Simulation summary

Q: What does PBE+D3(BJ) give for a substitutional As impurity at the S site (next to 2 Hf and 1 Ti) in HfTi2ZrS8 in P2/m, No. 10 (6.25% As doping) (remark: doubtful)?
A: The net spin magnetization integrated over the cell is 0.339 μB and the highest spin moment of any atom is 0.070 μB.

Q: What does RPBE give for a neutral vacant Si site in Ge3Si3N8 in P-6, No. 174 (28 atoms per supercell) (remark: doubtful)?
A: The net spin magnetization integrated over the cell is 4 μB.

Task: estimate the r2SCAN meta-GGA result for a neutral Li vacancy (3-fold site) in Li8CeO6 in R-3 (30-atom cell).
Answer: net spin magnetization integrated over the cell 1 μB and highest spin moment of any atom 0.121 μB

Q: What does DFT-LDA give for a neutral vacant B site in zircon-type BNbO4 (36 atoms per supercell) (remark: doubtful: the moment doesn't fit the electron count, so bands are partly filled on this k-mesh)?
A: The net spin magnetization integrated over the cell is 2.844 μB and the highest spin moment of any atom is 0.481 μB.